Computed values

With BEEF-vdW, we obtain for Nb2MoZn (No. 123) a density of states within about 0.4 eV of the Fermi energy of 0.603 states/eV per atom.
With r2SCAN+SOC, we obtain for Ti2ZnN (P63/mmc) a density of states within about 0.4 eV of the Fermi energy of 0.494 states/eV per atom.